DFT results

Task: estimate the LAK on r²SCAN geometries result for an O vacancy with one H 2.6 Å away (charge 0; as H on metal; the missing O was bonded to 2 In and 1 Ga; the metals nearest to the vacant site are Ga at 1.9 Å, In at 2.3 Å, In at 2.3 Å, Ga at 3.0 Å and In at 3.4 Å) in amorphous In-Ga-O with In:Ga = 3:1 (remark: not checked against measurements; a learned potential made the glass; this form is never the stable one in HSE06).
Answer: standard deviation of the full EPR spectrum due to In, Ga and H hyperfine splittings 95.1 mT, RMS field spread σB of the whole In, Ga and H EPR hyperfine pattern about its center of gravity (largest single-nucleus contribution excluded) 22.5 mT and normalized participation ratio of the spin density (~180-atom cell) 0.031

Q: What does LAK on r²SCAN geometries give for an O vacancy holding one H (charge 0; as H on metal; the missing O was bonded to 2 In and 1 Ga; nearest metals Ga at 1.8 Å, In at 2.4 Å, In at 2.5 Å, Ga at 3.1 Å and Zn at 3.2 Å) in amorphous phase of In-Ga-Zn-O with 3:1:2 cation stoichiometry (remark: not checked against measurements; a learned potential made the glass; it may ionize in a larger cell; this form is never the stable one in HSE06)?
A: The standard deviation of the full EPR spectrum due to In, Ga and H hyperfine splittings is 746.5 mT, the RMS field spread σB of the whole In, Ga and H EPR hyperfine pattern about its center of gravity (largest single-nucleus contribution excluded) is 16.3 mT and the normalized participation ratio of the spin density (~170-atom cell) is 0.028.

Q: What does LAK on r²SCAN geometries give for an O vacancy holding one H (charge 0; as H on metal; the missing O was bonded to 3 In; nearest metals In at 2.1 Å, In at 2.1 Å, In at 2.2 Å, In at 3.1 Å and Zn at 3.5 Å) in amorphous In-Zn oxide (In:Zn = 5:1) (remark: not checked against measurements; a learned potential made the glass; the structure isn't a minimum in HSE06; it may ionize in a larger cell; this form is never the stable one in HSE06)?
A: The standard deviation of the full EPR spectrum due to In, Ga and H hyperfine splittings is 308.0 mT, the RMS field spread σB of the whole In, Ga and H EPR hyperfine pattern about its center of gravity (largest single-nucleus contribution excluded) is 72.6 mT and the normalized participation ratio of the spin density (~170-atom cell) is 0.046.

Task: estimate the LAK on r²SCAN geometries result for an O vacancy (charge +1; the missing O was bonded to 3 Ga; nearest metals Ga at 1.9 Å, Ga at 2.2 Å, Ga at 3.1 Å, Ga at 3.1 Å and Ga at 3.2 Å) in Ga2O3 in the amorphous phase (remark: not checked against measurements; a learned potential made the glass; this form is never the stable one in HSE06).
Answer: standard deviation of the full EPR spectrum due to In, Ga and H hyperfine splittings 49.2 mT, RMS field spread σB of the whole In, Ga and H EPR hyperfine pattern about its center of gravity (largest single-nucleus contribution excluded) 31.3 mT and normalized participation ratio of the spin density (~180-atom cell) 0.052

Q: What does LAK on r²SCAN geometries give for an O vacancy (charge +1; the missing O was bonded to 1 In and 2 Ga; nearest metals Ga at 2.0 Å, In at 2.0 Å, Ga at 2.5 Å, Ga at 3.0 Å and Ga at 3.4 Å) in amorphous In-Ga-O with In:Ga = 1:2 (remark: not checked against measurements; a learned potential made the glass; this form is never the stable one in HSE06)?
A: The standard deviation of the full EPR spectrum due to In, Ga and H hyperfine splittings is 341.1 mT, the RMS field spread σB of the whole In, Ga and H EPR hyperfine pattern about its center of gravity (largest single-nucleus contribution excluded) is 18.4 mT and the normalized participation ratio of the spin density (~180-atom cell) is 0.039.

Task: estimate the LAK on r²SCAN geometries result for an O vacancy with one H 2.2 Å away (charge 0; as H on metal; the missing O was bonded to 2 Ga and 1 Zn; the metals nearest to the vacant site are Ga at 1.8 Å, Ga at 2.0 Å, Zn at 2.4 Å, Ga at 3.1 Å and Ga at 3.1 Å) in amorphous Ga-Zn oxide (Ga:Zn = 5:1) (remark: not checked against measurements; a learned potential made the glass; this form is never the stable one in HSE06).
Answer: standard deviation of the full EPR spectrum due to In, Ga and H hyperfine splittings 43.5 mT, RMS field spread σB of the whole In, Ga and H EPR hyperfine pattern about its center of gravity (largest single-nucleus contribution excluded) 20.3 mT and normalized participation ratio of the spin density (~170-atom cell) 0.046

Task: estimate the r2SCAN result for an O vacancy holding one H (charge 0; with one electron trapped on metals) in amorphous In-Ga-Zn oxide (In:Ga:Zn = 1:3:6) (remark: not checked against measurements; a learned potential made the glass; such forms are almost never the stable ones; some sites may ionize in a larger cell).
Answer: average overall EPR linewidth (standard deviation) from In, Ga and H hyperfine interactions for 28 sites 130.0 mT, lowest root-mean-square width of the overall ESR hyperfine envelope from In, Ga and H nuclei among 28 sites 3.5 mT, largest overall EPR linewidth (standard deviation) from In, Ga and H hyperfine interactions across 28 sites 670.9 mT and 1σ spread over 28 sites in the rms width of the full EPR spectrum due to In, Ga and H hyperfine splittings 178.4 mT

Q: What does r2SCAN give for an O vacancy holding one H (charge 0; as H on metal; the missing O was bonded to 2 In and 2 Zn; nearest metals Zn at 1.7 Å, Zn at 1.8 Å, Ga at 2.7 Å, In at 2.7 Å and Ga at 3.3 Å) in amorphous InGaZnO4 (cooled at 270 K/ps) (remark: not checked against measurements; a learned potential made the glass; it may ionize in a larger cell; this form is never the stable one in HSE06)?
A: The standard deviation of the full EPR spectrum due to In, Ga and H hyperfine splittings is 682.2 mT, the RMS field spread σB of the whole In, Ga and H EPR hyperfine pattern about its center of gravity (largest single-nucleus contribution excluded) is 19.6 mT and the normalized participation ratio of the spin density (~170-atom cell) is 0.035.

Task: estimate the LAK on r²SCAN geometries result for an O vacancy holding one H (charge 0; as H on metal; the missing O was bonded to 2 In and 1 Zn; nearest metals Zn at 1.8 Å, In at 1.8 Å, In at 3.3 Å, Ga at 3.5 Å and In at 3.5 Å) in amorphous phase of In-Ga-Zn-O with 4:2:3 cation stoichiometry (remark: not checked against measurements; a learned potential made the glass; it may ionize in a larger cell; this form is never the stable one in HSE06).
Answer: standard deviation of the full EPR spectrum due to In, Ga and H hyperfine splittings 505.1 mT, RMS field spread σB of the whole In, Ga and H EPR hyperfine pattern about its center of gravity (largest single-nucleus contribution excluded) 16.9 mT and normalized participation ratio of the spin density (~170-atom cell) 0.037

Q: What does LAK on r²SCAN geometries give for an O vacancy with one H 3.0 Å away (charge 0; as H on metal; the missing O was bonded to 2 Ga and 1 Zn; the metals nearest to the vacant site are Zn at 2.1 Å, In at 2.1 Å, In at 2.5 Å, Ga at 3.2 Å and Ga at 3.6 Å) in amorphous phase of In-Ga-Zn-O with 2:3:1 cation stoichiometry (remark: not checked against measurements; a learned potential made the glass; this form is never the stable one in HSE06)?
A: The standard deviation of the full EPR spectrum due to In, Ga and H hyperfine splittings is 601.8 mT, the RMS field spread σB of the whole In, Ga and H EPR hyperfine pattern about its center of gravity (largest single-nucleus contribution excluded) is 11.9 mT and the normalized participation ratio of the spin density (~170-atom cell) is 0.029.

Task: estimate the HSE06 on r²SCAN geometries result for an O vacancy holding one H (charge 0; with one electron trapped on metals) in amorphous phase of In-Ga-Zn-O with 1:4:1 cation stoichiometry (remark: not checked against measurements; a learned potential made the glass; such forms are almost never the stable ones; most sites may ionize in a larger cell; some sites aren't minima in HSE06; some sites have a separate and much higher structure than the next lower charge's).
Answer: average overall EPR linewidth (standard deviation) from In, Ga and H hyperfine interactions for 21 sites 221.4 mT, lowest root-mean-square width of the overall ESR hyperfine envelope from In, Ga and H nuclei among 21 sites 51.6 mT, largest overall EPR linewidth (standard deviation) from In, Ga and H hyperfine interactions across 21 sites 787.3 mT and 1σ spread over 21 sites in the rms width of the full EPR spectrum due to In, Ga and H hyperfine splittings 230.1 mT

Task: estimate the HSE06 on r²SCAN geometries result for an O vacancy holding one H (charge 0; as H on metal; the missing O was bonded to 1 In, 1 Ga and 2 Zn; nearest metals In at 1.6 Å, Zn at 2.3 Å, Zn at 2.4 Å, Ga at 2.4 Å and Ga at 3.5 Å) in amorphous In-Ga-Zn oxide (In:Ga:Zn = 1:1:2) (remark: not checked against measurements; a learned potential made the glass; this form is never the stable one in HSE06).
Answer: standard deviation of the full EPR spectrum due to In, Ga and H hyperfine splittings 420.6 mT, RMS field spread σB of the whole In, Ga and H EPR hyperfine pattern about its center of gravity (largest single-nucleus contribution excluded) 6.1 mT and normalized participation ratio of the spin density (~160-atom cell) 0.043

Q: What does HSE06 on r²SCAN geometries give for an O vacancy holding one H (charge 0; as H on metal; the missing O was bonded to 1 Ga and 2 Zn; nearest metals Zn at 1.8 Å, Zn at 2.1 Å, Zn at 2.7 Å, Ga at 2.7 Å and Zn at 2.8 Å) in amorphous Ga-Zn-O with Ga:Zn = 1:5 (remark: not checked against measurements; a learned potential made the glass; this form is never the stable one in HSE06)?
A: The standard deviation of the full EPR spectrum due to In, Ga and H hyperfine splittings is 35.2 mT, the RMS field spread σB of the whole In, Ga and H EPR hyperfine pattern about its center of gravity (largest single-nucleus contribution excluded) is 1.1 mT and the normalized participation ratio of the spin density (~150-atom cell) is 0.047.